DFT results

With PBEsol ΔSCF on r2SCAN+rVV10 geometries, we obtain for an N atom (in C8H25N4Sn; bonded to 2 C and Sn) of reacted Sn(NMe2)4 (turned into C8H25N4Sn (with H from the slab, on Hf and O)) on hydroxylated m-HfO2(-111) slab with 2.3 singly coordinated and 2.3 bridge-bonded OH groups per nm² of surface (adsorbed at a surface density of 0.76 × 10¹⁴ per cm²) (remark: not checked against measurements; other products may be lower) a N 1s CLS w.r.t. N coordinated to 2 C and 1 Sn in a free Sn(NMe2)4 molecule of -0.31 eV.